First-principles data

- Cs₃AuI₂ (space group I4/mmm, tetragonal), constrained to the Rb₃AuI₂ lattice: GGA-PBEsol calculated smallest direct gap 2.638 eV